Q: What does PBEsol ΔSCF on r2SCAN+rVV10 geometries give for a Si atom (bonded to 3 C and N; one of 2 alike) of intact adsorbed SiMe3(NHSiMe3) on clean NiSi(010) (Pnma setting, b the shortest axis) (adsorption density 0.44 nm⁻²) (remark: not checked against measurements; the thin slab distorts; the surface is metastable, as it has a lower form; at best metastable, as a reacted form is lower)?
A: The core-level Si 2p3/2 binding-energy shift (relative to Si bonded to N and 3 C in gaseous SiMe3(NHSiMe3), after adding the adsorbate-free surface's work function) is 0.40 eV.

Task: estimate the HSE06 ΔSCF on r2SCAN+rVV10 geometries result for a Si atom (in Cl3Si; bonded to 3 Cl, and to O of the surface) of reacted SiCl4 (split into Cl3Si (on O) and Cl (on Zn)) on fluorinated wurtzite ZnO(10-10), with 11.9 F per nm² (coverage 0.75 per nm²) (remark: not checked against measurements; the surface is metastable, as it has a lower form; other products may be lower).
Answer: EB(Si 2p3/2) − EB(Si 2p3/2 of Si bonded to 4 Cl in gas-phase SiCl4) -0.10 eV

Task: estimate the PBEsol ΔSCF on r2SCAN+rVV10 geometries result for a Si atom (in ClH2Si; bonded to 2 H and Cl, and to 2 O of the surface) of the adsorbed product of the step O-H* + SiH2Cl2 → O-SiH2Cl* + HCl on monoclinic ZrO2(-111) hydroxylated to 4.5 bridged OH groups/nm² (adsorption density 0.75 nm⁻²) (remark: not checked against measurements; the product may have lower forms).
Answer: chemical shift of the silicon 2p3/2 binding energy relative to Si with 2 H and 2 Cl neighbours in SiH2Cl2 vapour -2.71 eV

Q: What does PBEsol ΔSCF on r2SCAN+rVV10 geometries give for a Si atom (in C3H9Si; bonded to 3 C, and to C of the surface) of the adsorbed product of the step C-H* + SiMe3(NMe2) → C-SiMe3* + HNMe2 on fully H-terminated diamond(111), one H per top-layer C (adsorption density 1.14 nm⁻²) (remark: not checked against measurements; the product may have lower forms)?
A: The Si 2p3/2 core-level shift (CLS) referenced to Si with one N and 3 C neighbors in the free SiMe3(NMe2) molecule is -1.32 eV.

Task: estimate the HSE06 ΔSCF on r2SCAN+rVV10 geometries result for a Si atom (bonded to H and 3 N) of intact adsorbed SiH(NMe2)3 on bare anatase TiO2(101) (coverage 0.86 per nm²) (remark: not checked against measurements; at best metastable, as a reacted form is lower).
Answer: Si 2p3/2 core-electron binding-energy shift relative to Si with H and 3 N neighbours in gas-phase SiH(NMe2)3 1.13 eV

Task: estimate the RPBE ΔSCF on r2SCAN+rVV10 geometries result for a Si atom (bonded to 2 N and 2 C) of intact adsorbed SiMe2(NMe2)2 on bare Al(111) surface (adsorption density 0.91 nm⁻²) (remark: not checked against measurements; the hole is probably overscreened in this small cell).
Answer: core-level Si 2p3/2 binding-energy shift (relative to Si bonded to 2 N and 2 C in gaseous SiMe2(NMe2)2, after adding the adsorbate-free surface's work function) 0.28 eV

Q: What does r2SCAN ΔSCF on r2SCAN+rVV10 geometries give for a Si atom (in Cl5Si2; bonded to 3 Cl and Si) of reacted Si2Cl6 (split into Cl5Si2 (on As) and Cl (on Ga)) on clean GaAs(110) (adsorption density 0.74 nm⁻²) (remark: not checked against measurements; other products may be lower)?
A: The Si 2p3/2 BE shift (reference: Si attached to Si and 3 Cl in Si2Cl6 vapor) is -1.30 eV, the Si 2p3/2 BE shift due to initial-state effects (ref. Si bound to 3 Cl and Si in Si2Cl6 vapour) is 0.21 eV and the core-hole screening contribution to the Si 2p3/2 binding energy shift with respect to Si bound to 3 Cl and another Si in gaseous Si2Cl6 is -1.51 eV.

Q: What does r2SCAN ΔSCF on r2SCAN+rVV10 geometries give for a Si atom (bonded to 3 Cl and Si) of intact adsorbed Si2Cl6 on bare, unpassivated (001) surface of the monoclinic polymorph of HfO2 (adsorption density 0.95 nm⁻²) (remark: not checked against measurements; the surface is metastable, as it has a lower form; at best metastable, as a reacted form is lower)?
A: The Si 2p3/2 BE shift (reference: Si attached to Si and 3 Cl in Si2Cl6 vapor) is -1.73 eV, the Si 2p3/2 BE shift due to initial-state effects (ref. Si bound to 3 Cl and Si in Si2Cl6 vapour) is -0.58 eV and the core-hole screening contribution to the Si 2p3/2 binding energy shift with respect to Si bound to 3 Cl and another Si in gaseous Si2Cl6 is -1.15 eV.

Q: What does RPBE ΔSCF on r2SCAN+rVV10 geometries give for a Si atom (in SiH2; bonded to 2 H, and to 3 Cu of the surface) of the adsorbed product of the step SiH2Cl* → SiH2* + Cl* (earlier: SiH2Cl2 dissociates at its bond to Cl) on bare Cu(111) surface (adsorption density 1.14 nm⁻²) (remark: not checked against measurements; the product may have lower forms)?
A: The Si 2p3/2 CLS (reference: Si bonded to 2 H and 2 Cl in SiH2Cl2 gas, adsorbate-free surface WF added) is -4.92 eV.

Q: What does HSE06 ΔSCF on r2SCAN+rVV10 geometries give for a Si atom (bonded to 3 H and N; one of 3 alike) of intact adsorbed trisilylamine on clean (100) surface of germanium with p(2×2) ordering of buckled dimers (adsorption density 0.78 nm⁻²) (remark: not checked against measurements; at best metastable, as a reacted form is lower)?
A: The Si 2p3/2 BE shift from the gas-phase SiH3(NSi2H6) value for Si with bonds to 3 H and N is -0.72 eV.

Q: What does PBEsol ΔSCF on r2SCAN+rVV10 geometries give for a Si atom (bonded to 3 H and N, and to N of the surface) of intact adsorbed SiH3(NMe2) on clean AlN(10-10) (adsorption density 1.08 nm⁻²) (remark: not checked against measurements; at best metastable, as a reacted form is lower)?
A: The core-level Si 2p3/2 binding-energy shift (relative to Si bonded to 3 H and N in gaseous SiH3(NMe2)) is -0.62 eV.

Q: What does r2SCAN ΔSCF on r2SCAN+rVV10 geometries give for a Si atom (bonded to 2 N and 2 C) of intact adsorbed SiMe2(NMe2)2 on α-cristobalite SiO2(101) with 4.9 F per nm² (coverage 0.61 per nm²) (remark: not checked against measurements)?
A: The Si 2p3/2 core-electron binding energy shift (ΔCEBE) relative to Si attached to 2 N and 2 C in gaseous (Me2N)2SiMe2 is 1.39 eV, the initial-state part of the Si 2p3/2 shift (relative to Si bonded to 2 N and 2 C in gaseous SiMe2(NMe2)2) is 2.02 eV and the final-state (screening) part of the Si 2p3/2 shift (relative to Si bonded to 2 N and 2 C in gaseous SiMe2(NMe2)2) is -0.63 eV.

Q: What does RPBE ΔSCF on r2SCAN+rVV10 geometries give for a Si atom (bonded to 2 F and H, and to 3 Ru of the surface) of intact adsorbed SiF2 on Ru(0001), with a full layer of H in fcc hollows (coverage 0.99 per nm²) (remark: not checked against measurements; a bond of the surface opens)?
A: The XPS chemical shift of Si 2p3/2 vs. Si bonded to 2 F in SiF2(g) (adsorbate-free surface work function added) is -4.05 eV.